| compound | system | theory | remark | result |
|---|---|---|---|---|
| Cl at the coincidence boundary between Cu (111) and hexagonal wurtzite AlN (000-1) terminated by N | most stable interstitial site that displaces no host atom, one solute atom per 0.72 nm², matched at 13:9 surface cells, rotated by 13.9°, AlN strained by -2.2% and -2.2% | DFT (r2SCAN) | not checked against measurements; an idealized interface, with no sites tried inside the AlN; the cell's two interfaces act on each other across the thin layer; it's nearly two separate defects in one place; may depend strongly on the coverage | segregation energy from a substitutional site in bulk Cu (negative if bound) -1.19 eV |
| As at the coincidence interface of Cu(111) with bcc Ta(110) | solute on the most compressed Cu site, 1 solute per 0.78 nm², 14:10 surface-cell match, 10.2° rotation, Ta strained 3.1% and -2.7% | DFT (r2SCAN) | not checked against measurements; an idealized interface, with no sites tried inside the Ta | segregation energy from a substitutional site in bulk Cu (negative if bound) 0.00 eV |
| P at the coincidence boundary between Cu (111) and 3C-SiC (-1-1-1) terminated by C | one solute atom per 0.72 nm², with SiC strained -1.4% and -1.4% to fit a 13:9 surface-cell match at 13.9° rotation | DFT (r2SCAN) | not checked against measurements; an idealized interface, with no sites tried inside the SiC | segregation energy from a substitutional site in bulk Cu (negative if bound) (most stable site) -0.86 eV |
| V impurity at the Σ5 (310)[001] symmetric tilt grain boundary in face-centered cubic Cu | Cu substitutional site, 3.3 Å off the boundary plane, 1 solute/0.81 nm² | DFT (r2SCAN) | this method missed its lab check | segregation energy from a substitutional site in bulk Cu (negative if bound) 0.00 eV |
| interfacial Hf in the Cu(111)/Ti-TiN(111) coincidence interface (Ti-terminated TiN) | most stable interstitial site, 0.66 nm² per solute atom, 4:3 coincidence of surface unit cells, 30° in-plane rotation, strain in TiN of -2.4% and -2.4% | DFT (r2SCAN) | not checked against measurements; an idealized interface, with no sites tried inside the TiN | segregation energy from a substitutional site in bulk Cu (negative if bound) 1.19 eV |
| bromine at the coincidence-lattice interface of copper (111) with the (0001) face of β-phase Si3N4 | substituting on the most compressed Cu site, one solute atom per 0.50 nm², matched at 9:1 surface cells, rotated by 0°, Si3N4 strained by -0.3% and -0.3% | DFT (r2SCAN) | not checked against measurements; an idealized interface, with no sites tried inside the Si3N4 | segregation energy from a substitutional site in bulk Cu (negative if bound) -0.03 eV |
| Mn segregant at the O-terminated Cu(111)/α-Al2O3(0001) coincidence interface | one solute atom per 0.72 nm², with Al2O3 strained -4.2% and -4.2% to fit a 13:4 surface-cell match at 13.9° rotation | DFT (PBEsol) | not checked against measurements; an idealized interface, with no sites tried inside the Al2O3; a lower, rearranged form isn't counted | segregation energy from a substitutional site in bulk Cu (negative if bound) (most stable site) -2.32 eV |